Calculated properties

## the gas-phase ligand exchange NbH2F3 + AlH3 → NbH3F2 + AlH2F
ωB97X-D3(BJ) results
distance between the newly bonded Nb and H atoms in the first product: 1.71 Å
Nb-H Mayer BO (bond formed, product 1): 0.95
q_Hirshfeld(Nb) in product 1: 0.81 e
Al-F bond length in the second product (bond formed by the reaction): 1.66 Å
Mayer bond order of the second product's new aluminum–fluorine bond: 1.08
Al Hirshfeld charge (product 2): 0.61 e